Simulation summary

## SnTl$_2$ZnP$_4$ [I-42m]
r2SCAN results
remark: without LO-TO splitting
highest zone-center phonon frequency: 330 cm⁻¹